DFT results

Within DFT (r2SCAN), ordered ZnTe$_{0.5}$Se$_{0.5}$ in P$\bar{4}$m2, No. 115 is found to have an energy of mixing from ZnSe and ZnTe in the F-43m structure of 25.26 meV/atom.